K2Li2PtO4 (C2/m, monoclinic) by PBEsol => volume per atom 12 Å^3/atom
Ga3BN2As2 (Cm, monoclinic) by PET-MAD-S 1.6 (machine-learned potential) => volume per atom 15 Å^3/atom